{"formula": "RbLuO2", "sg": "#194", "case": "(11-20) slab, t_film = 8.5 Å", "xc": "HSE06", "calculated E_gap [eV]": 2.74}
{"formula": "Y4Co4InGa", "sg": "#5", "xc": "HSE06", "calculated E_gap [eV]": 0.00}
{"formula": "SnHfSe3", "sg": "P21/m", "case": "sheet, 1 layer", "xc": "N12-SX", "calculated E_gap [eV]": 0.68}
{"formula": "MgZr2As2", "sg": "P4/mbm", "case": "(100) surface, 14.6 Å film", "xc": "HSE06", "calculated E_gap [eV]": 0.00}
{"formula": "MgPtZn", "sg": "#216", "xc": "vdW-DF-cx", "calculated E_gap [eV]": 0.00}
{"formula": "AuNiBi2", "sg": "#164", "case": "(10-10) slab, t_film = 7.5 Å", "xc": "HSEsol+SOC", "calculated E_gap [eV]": 0.00}
{"formula": "Sn4PtS8Se2", "sg": "#8", "xc": "r²SCAN+D3(BJ)-ATM", "calculated E_gap [eV]": 1.46}
{"formula": "BaPt2Zn4", "sg": "#136", "case": "(1 0 0) slab, t_film = 7.9 Å", "xc": "r²SCAN+D3(BJ)", "calculated E_gap [eV]": 0.00}